Computed values

## Si2N2O in Cmc21, C on N's site next to a vacancy of O, charge 0, spin 1/2, about C1 symmetry, nucleus: C with 3 Si at 1.81 to 1.84 Å, part of the defect and with the most spin
HSE06 results
isotropic HFCC for ¹³C: 57.1 MHz
anisotropic ¹³C HFC A_aniso (A∥ = A_iso + 2A_aniso): 65.6 MHz
spin-up minus spin-down electron count in the atom's Voronoi cell: 0.782 electrons
s-orbital spin population in the atom's PAW sphere: 0.021 electrons
PAW-sphere p spin population of the atom: 0.366 electrons

## otherwise Cl-covered Si(001)-2×1, reaction CH3* + H* → CH4(g) (recombinative desorption) at the two atoms of one dimer (Ge-CH3 and Ge-H), 2.36 nm² cell
rev-vdW-DF2//r2SCAN+rVV10 results
remark: not checked against measurements
energy of reaction including desorption of the gaseous product: 1.01 eV
reaction energy (to the adsorbed products, before desorption): 0.77 eV
energy change on desorption of the product molecule (adsorbed → gas): 0.24 eV

## bare (001) surface of C54-TiSi₂, surface Si atom (bonded to Si and 4 Ti, and to Si of the adsorbate; level with the adsorbate-free surface's top heavy atom; one of 2 alike) beside reacted SiH2Cl2 (split into SiH2 (on Si and Ti) and 2 × Cl (on Ti)), coverage = 0.64/nm2
r2SCAN on r2SCAN+rVV10 geometries results
remark: the thin slab distorts; the surface is metastable, as it has a lower form; other products may be lower
ground-state QTAIM charge of Si: -0.36 e
final-state partial charge on Si from Bader analysis, including the charge of the core hole: -1.17 e

## InAs (space group F-43m) doped with 2.8×10²⁰ cm⁻³ Ge occupying 1.56% of the As sublattice, periodically repeated neutral impurity, at the pure host's r2SCAN+rVV10 lattice constants, SOC not included
TASK on r2SCAN geometries results
remark: the same calculation in HSE06 missed its lab check
band-filling shift of the absorption edge for as many holes in the rigid bands of the dopant-free host: 0.245 eV
Drude effective mass for an equal density of holes in the rigid bands of the undoped host: 0.451 m_e
unscreened Drude plasma frequency of the pure host with equivalent rigid-band hole doping: 0.922 eV

## SiClCH₃(a) → SiCH₃(a) + Cl(a) on the Si-terminated (112) face of the tetragonal polymorph of WSi₂
RPBE//rev-vdW-DF2 results
intrinsic activation energy of the surface step, from the adsorbed reactant: 0.32 eV

## OH-terminated amorphous Al₂O₃ (7.2 OH nm⁻²), diethylzinc adsorbed, lateral cell area 1.11 nm², under 10 Pa of gas
transition-state theory on optB88-vdW//r2SCAN+rVV10 results
remark: not checked against measurements; one patch of a glass that a learned potential made; the slab has a lower form
log10 of the equilibrium site occupancy (fraction of sites) by the intact molecule at 250 °C, neglecting reactions: -3.3

## surface reaction Al(CH₃)Cl_ads → AlCl_ads + CH₃_ads over Mo(111)
harmonic transition-state theory on rev-vdW-DF2 results
remark: this method missed its lab check on barriers
log10(k_1/s⁻¹), forward step, T = 200 °C: 9.1
log10(k_1/s⁻¹), forward step, T = 300 °C: 9.9
log10(k_1/s⁻¹), forward step, T = 400 °C: 10.5
log10 of the site-normalized backward rate constant in s⁻¹ at unit coverages, 300 °C: 9.3

## CH₃Cl adspecies on the Si termination of NbSi₂(10-12)
RPBE//rev-vdW-DF2 results
remark: the same calculation in rev-vdW-DF2 missed its lab check
adsorption energy E_ads (negative = bound): 0.14 eV
energy of formation from CH₄(g), HCl(g) and H₂(g): 1.08 eV

## an O vacancy near the interface of HfO2/SiO2 on Si(110), 1.9 Å into the amorphous SiO2 from interface 1, the upper (110) face of Si against SiO2, total charge 0, reaction: Si-Si + H2 → Si-H + H-Si
HSE06 results
remark: one path at one site in one model; not checked against measurements
E_IS relative to neutral site + H₂(g): 0.49 eV
transition-state energy, E_TS, with the bare neutral site and H₂ in the gas phase as the energy zero: 2.30 eV
formation energy of the final state from the neutral site and gas-phase H₂: 0.00 eV

## gas-phase dissociation Sn(O)Me2 → SnMe2 + O
ωB97M-V//ωB97X-D3(BJ) results
remark: not checked against measurements
energy required to break the bond at T = 0 K: 3.55 eV

## amorphous 3:1:2 indium-gallium-zinc oxide, O atom (neighbours Ga at 1.78 Å (which has 3 O), Zn at 2.00 Å (4 O), In at 2.11 Å (5 O); 2.96 Å from the defect) at an O vacancy (charge +1; the missing O was bonded to 1 In, 1 Ga and 2 Zn; nearest metals Ga at 1.9 Å, Zn at 2.0 Å, Zn at 2.4 Å, In at 2.6 Å and In at 3.4 Å)
HSE06 on r2SCAN geometries results
remark: a learned potential made the glass; this form is never the stable one in HSE06
s-orbital spin population in the atom's PAW sphere: 0.006 electrons
atomic p spin population (PAW sphere): 0.074 electrons

## gas-phase reaction WO2Cl → WOCl + O
ωB97M-V//PBE0-D3(BJ) results
remark: not checked against measurements
Δ_rH(298 K): 667.5 kJ/mol

## isolated neutral Cs–W atom pair, most stable electronic state found within the spin-unrestricted approach
scalar-relativistic r2SCAN results
spin-squared expectation value ⟨S²⟩ at 0.4 Å: 0.75
spin-squared expectation value ⟨S²⟩ at 0.45 Å: 0.75
spin-squared expectation value ⟨S²⟩ at 0.5 Å: 0.75
spin-squared expectation value ⟨S²⟩ at 0.6 Å: 0.75
spin-squared expectation value ⟨S²⟩ at 0.7 Å: 3.76
spin-squared expectation value ⟨S²⟩ at 0.8 Å: 0.76

## Ruddlesden-Popper phase Sr₅Ti₄O₁₃, (001) film clamped to the lattice of SrRuO3, space group Ccc2
HSE06 on r2SCAN+rVV10 geometries results
remark: not checked against measurements; its symmetry isn't settled
computed band gap: 3.35 eV

## quartz (silica) in No. 154, hafnium–vacancy defect pair (HfSi–VO), net spin moment: 0 μB for charge +2, 1 μB for charge +1, metastable defect configuration for charge +2
DD-r2SCAN results
remark: one charge is never the lowest (negative U)
(+2/+1) level relative to the valence band maximum: 4.82 eV
(+2/+1) level's depth below the conduction band minimum: 5.77 eV

## amorphous WO3 with 4.1 OH per nm² (a model of tungsten's native oxide), reaction [C4H10O3P]* + Ru(tmm)(CO)3 → [C4H10O3P]Ru(tmm)(CO)2* + CO (Ru(tmm)(CO)3 = tricarbonyl(trimethylenemethane)ruthenium) at a full inhibitor layer of butylphosphonic acid (bound by BuPO3H2 + OH* → PC4H10O3* + H2O; 1.4 per nm²), 1.46 nm² cell, gas at 10 Pa
transition-state theory on optB88-vdW//r2SCAN+rVV10 results
remark: not checked against measurements; a structure isn't fully relaxed; from a constrained structure, not a true saddle; its electronic state is in doubt; may be too low, as electrons probably enter the slab's coarsely sampled conduction band; one patch of a glass that a learned potential made; with estimated vibrations
log10 of net reaction events per site per second at 150 °C, disregarding competing reactions: -14.6
log10 of net reaction events per site per second at 250 °C, disregarding competing reactions: -12.1
log10 of net reaction events per site per second at 350 °C, disregarding competing reactions: -10.3